{"compound": "Sc₂Ru₃Sn", "space_group": "P3̄m1, #164", "system": "iron substituting for ruthenium (next to 6 Sc and 2 Sn), 1/18 substitution", "method": "r²SCAN", "density of states within about 0.4 eV of the Fermi energy [states/eV per atom]": 0.634, "near-EF spin polarization [%]": -2.45, "total spin moment per cell [μB]": 2.417, "maximum local spin moment [μB]": 2.836}
{"compound": "molybdenum diphosphide", "space_group": "Cmc2₁, #36", "method": "HISS", "density of states within about 0.4 eV of the Fermi energy [states/eV per atom]": 0.105}
{"compound": "ordered ZrS₀.₅Se₁.₂₅Te₀.₂₅", "space_group": "P3m1, #156", "method": "vdW-DF3-opt1", "density of states within about 0.4 eV of the Fermi energy [states/eV per atom]": 0.196}
{"compound": "La₂YSb₂", "space_group": "P4/mbm, #127", "system": "silicon substituting for antimony, 1/16 substitution", "method": "r2SCAN+SOC", "density of states within about 0.4 eV of the Fermi energy [states/eV per atom]": 0.799}
{"compound": "TiTaW₆", "space_group": "P4/mmm, #123", "method": "r2SCAN+SOC", "density of states within about 0.4 eV of the Fermi energy [states/eV per atom]": 0.583}
{"compound": "Y₂Ni₄ZnAs₃", "space_group": "P4̄m2, #115", "system": "neutral nickel vacancy defect (site 1 of 3), 30-atom supercell", "method": "HSE", "density of states within about 0.4 eV of the Fermi energy [states/eV per atom]": 0.357}
{"compound": "TaRh2", "space_group": "P63/mmc", "system": "neutral Rh vacancy (11-fold site), 36-atom cell", "method": "GGA-PBEsol", "density of states within about 0.4 eV of the Fermi energy [states/eV per atom]": 0.698}
{"compound": "Ti₁₀CuSb₅", "space_group": "C2, #5", "system": "zirconium substituting for titanium (6-fold site), 1/20 substitution", "method": "HSE", "density of states within about 0.4 eV of the Fermi energy [states/eV per atom]": 0.543}
{"compound": "MnRuCoGa", "space_group": "F-43m", "system": "Al substituting for Ga, 1 in 8", "method": "GGA-PBEsol", "density of states within about 0.4 eV of the Fermi energy [states/eV per atom]": 0.746, "near-EF spin polarization [%]": 75.86, "total spin moment per cell [μB]": 24.51, "maximum local spin moment [μB]": 2.692}
{"compound": "V₄InC₂As", "space_group": "P6̄m2, #187", "system": "chromium substituting for vanadium (site 2 of 2), 1/16 substitution", "method": "LDA", "density of states within about 0.4 eV of the Fermi energy [states/eV per atom]": 0.669}
{"compound": "Pd9AuSn2", "space_group": "P4/mmm", "system": "neutral Pd vacancy (site 4 of 4), 24-atom cell", "method": "HSE", "density of states within about 0.4 eV of the Fermi energy [states/eV per atom]": 0.448}
{"compound": "Sr₂N₂Cl", "space_group": "C2/c, #15", "method": "HISS", "density of states within about 0.4 eV of the Fermi energy [states/eV per atom]": 0.135}
{"compound": "ditantalum silicide", "space_group": "I4/mcm, #140", "system": "rhenium substituting for silicon, 1/8 substitution", "method": "LDA", "density of states within about 0.4 eV of the Fermi energy [states/eV per atom]": 0.674}
{"compound": "YTa₁₅Se₈", "space_group": "I4mm, #107", "method": "HSE06+D3(BJ)", "density of states within about 0.4 eV of the Fermi energy [states/eV per atom]": 0.413}
{"compound": "Nb₃Au₂", "space_group": "I4/mmm, #139", "system": "molybdenum substituting for niobium (next to 2 Au and 12 Nb), 1/15 substitution", "method": "TM", "density of states within about 0.4 eV of the Fermi energy [states/eV per atom]": 0.634}
{"compound": "YNi₄Zn₈", "space_group": "C2/m, #12", "system": "palladium substituting for nickel, 1/8 substitution", "method": "r2SCAN+rVV10", "density of states within about 0.4 eV of the Fermi energy [states/eV per atom]": 0.478}